First-principles data

N12 gives AuCd2AlSe4 (I-42m) a calculated minimum direct band gap of 0.312 eV.
SCAN gives ordered Sn0.2Si0.8 (No. 166) a calculated minimum direct band gap of 0.601 eV.
DD-RSH-CAM predicts that NaLiZnSe2 (P3m1) has a calculated minimum direct band gap of 2.770 eV.
evGW0@r²SCAN gives KB3S5 (No. 1) (uniaxially strained by -1.2% along [010]) a calculated minimum direct band gap of 4.648 eV.